Simulation summary

crystal & space group & functional & formation energy from the elements [eV per atom] & experimental value \\
\hline
AgIn$_5$Se$_8$ & P$\bar{4}$2m & r2SCAN+rVV10 & -0.62 & - \\
Hf$_2$TiN$_3$ & I4/mmm & r2SCAN meta-GGA & -1.90 & - \\
Ni$_2$AlP & P2$_1$/c & r2SCAN meta-GGA & -0.56 & - \\
spinel CaFe$_2$O$_4$ & - & r2SCAN+U & -2.11 & CaFe2O4 (Pnma): formation enthalpy -363.37 kcal/mol (298 K) \\
Ti$_4$NbGe$_3$ & P$\bar{3}$1m & r2SCAN meta-GGA & -0.71 & - \\
stannite-type ZnAg2GeS4 & - & r2SCAN+rVV10 & -0.44 & ZnAg2GeS4 (phase not stated): formation enthalpy -448.9 kJ/mol (298.15 K, from equilibrium with GeS, Ge and ZnS, extrapolated from about 500 K, EMF of galvanic cells) \\
Y$_6$GaSi$_2$ & P$\bar{6}$2m & r2SCAN meta-GGA & -0.61 & - \\
Ca3(PO4)2 & R-3m & r2SCAN meta-GGA & -3.12 & Ca3(PO4)2 (beta, R3c): formation enthalpy -4120.8 kJ/mol (298.15 K) \\
rutile TaO$_2$ & P4$_2$/mnm & r2SCAN meta-GGA & -2.81 & - \\
ErFe2Co2B & Cmm2 & r2SCAN meta-GGA & -0.23 & - \\
SrWN$_3$ & P1 & HSE06+D3 & -0.69 & - \\
PrPdGeSi & Cmcm & r2SCAN meta-GGA & -0.84 & - \\
NdTaO$_4$ & P2$_1$/c & HSE06 hybrid DFT & -3.32 & - \\
Y$_3$GaN$_2$ & P6$_3$/mmc & r2SCAN meta-GGA & -1.44 & - \\
Zn3Al2Te6 & R3 & r2SCAN meta-GGA & -0.56 & - \\
HfGeO$_4$ & I4$_1$/a & r2SCAN meta-GGA & -2.84 & - \\